Simulation summary

| Crystal | Case | Method | Remark | Result |
|---|---|---|---|---|
| an isolated pair of neutral Mn and Ir atoms | lowest electronic state found, relative to the separate atoms | scalar-relativistic PBE0 | not checked against measurements; lacks spin-orbit coupling, which matters here | pair interaction energy at an interatomic distance of 1.6 Å 4.624 eV; pair interaction energy at an interatomic distance of 1.8 Å 0.096 eV; pair interaction energy at an interatomic distance of 2 Å -1.525 eV |
| low-density a-InGaZnO₄ (ρ = 5.53 g/cm³) | In atom (bonded to 5 O at 2.09 to 2.43 Å), defect-free, quenched sample 1 | HSE06 on r²SCAN geometries | such values missed their lab check, which had only other elements; a learned potential made the glass | ¹¹⁵In nuclear quadrupole coupling constant (C_Q) -198 MHz |
| bismuth at the Σ5 (310)[001] symmetric tilt grain boundary in fcc copper | substituting for Cu 2.7 Å from the boundary plane, one solute atom per 0.81 nm² | r2SCAN meta-GGA | this method missed its lab check | solute binding energy relative to a substitutional site in bulk Cu, negative if bound -0.40 eV |
| the aqueous equilibrium [Fe(H2O)6]³⁺ + C2H3O2⁻ ⇌ [Fe(C2H3O2)(H2O)5]²⁺ + H2O | ligand, in any protonation state: acetate | r²SCAN-D4/SMD//B3LYP-D4 with no outer waters | the same calculation in ωB97M-V/SMD missed its lab check; the method's mean absolute error on like measurements is 8.8 log units | base-10 logarithm of the binding constant K at 25 °C 17.9 |
| In-Zn-O in the amorphous phase (In:Zn at. ratio 1:3) | Zn atom (bonded to 4 O; 3.27 Å from the defect) at an O vacancy holding one H (charge -1; as H on metal; the missing O was bonded to 1 In and 3 Zn; nearest metals In at 1.4 Å, Zn at 1.8 Å, Zn at 2.1 Å, Zn at 2.7 Å and Zn at 3.3 Å) | r2SCAN meta-GGA | not checked against measurements; a learned potential made the glass; it may ionize in a larger cell; metals trap two of the electrons, and in HSE06 such forms are almost never as stable as charge +1; without the cell's charged background, about 0.2 eV higher per unit of positive charge; with the core hole its sign may differ | Zn 1s BE shift (initial state only) vs. mean Zn BE of the defect-free film 0.18 eV; initial-state chemical shift of the Zn 1s XPS binding energy from the same atom's defect-free value 0.00 eV |
| isolated system of one neutral cobalt atom and one neutral tin atom | lowest electronic state found, spin-unrestricted | scalar-relativistic r²SCAN | - | number of unpaired electrons (nα − nβ) at r = 0.3 Å 1; number of unpaired electrons (nα − nβ) at r = 0.35 Å 3; number of unpaired electrons (nα − nβ) at r = 0.4 Å 1; number of unpaired electrons (nα − nβ) at r = 0.45 Å 3; number of unpaired electrons (nα − nβ) at r = 0.5 Å 3; number of unpaired electrons (nα − nβ) at r = 0.6 Å 1 |
| Mo(110)/w-Al₀.₆₇Sc₀.₃₃N(0001)/Mo(110) capacitor in short circuit | 8 cation planes thick, ordered alloy with zigzag chains of the rarer cation, bcc Mo strained to fit the film, abrupt single-domain model, with 1 N added for each outermost cation at its top interface, polarized toward the top interface | r²SCAN+rVV10 | the same calculation in HSE06 missed its lab check | electron injection barrier at the electrode from which the polarization points away 1.12 eV; electron Schottky barrier height with polarization pointing toward the interface 2.06 eV; depth of the valence-band maximum below the electrode Fermi level (P away from the interface) 2.28 eV; hole SBH at the interface on the head side of the polarization vector 1.35 eV |
| bare Al(111) slab | C atom (bonded to 2 C and O, and to Al of the surface) of intact adsorbed acetylacetone (enol), coverage 0.91 per nm² | r²SCAN ΔSCF on r²SCAN+rVV10 geometries | its lab check passed, but had no case like this | C 1s binding energy (referenced to the Fermi level, calibrated to one measured line) 285.49 eV |
| interstitial O₂ molecule in a-InGaZnO of composition In:Ga:Zn = 3:1:2 | at a site beside a void where it rests at charge 0 as a triplet O2 molecule, with O bonded to no metal, and O bonded to no metal, Fermi level at the conduction band minimum, against O2 gas | HISS | a learned potential made the glass; not checked against measurements, and a related check on crystals missed; without dispersion; one site in one model | energy of formation for charge state 0 1.69 eV |
| H/Si(100)-(2×1) at 1 ML coverage (one H on each dimerized Si) | band of the antisymmetric deformation of CH3 bonded to Si (6 modes per cell) at the reacting site after the step Si-H* + SiMe3Cl → Si-SiMe3* + HCl, 1.2 nm² cell | DFT (PBEsol) | the product may have lower forms | harmonic vibrational frequency (intensity-weighted average) 1374 cm⁻¹ |
| the gas-phase dissociative ionization e⁻ + RhCl(NH2) → Rh(NH2)⁺ + Cl + 2 e⁻ | - | CCSD(T)//ωB97X-D3(BJ) | not checked against measurements; a ground state's spin is unsure | thermodynamic threshold energy at 0 K 11.00 eV |
| non-crystalline In–Ga–Zn oxide with [In]:[Ga]:[Zn] = 3:1:1 | O atom (bonded to 4 In; 2.85 Å from the defect) at an O vacancy holding two H (charge 0; as two H on metals; the missing O was bonded to 3 In and 1 Ga; nearest metals Ga at 1.8 Å, In at 2.3 Å, In at 2.7 Å, In at 2.7 Å and In at 3.4 Å) | HSE06 on r²SCAN geometries | such values missed their lab check; a learned potential made the glass; the sign means little, as η is near 1 | ¹⁷O C_Q 1.90 MHz |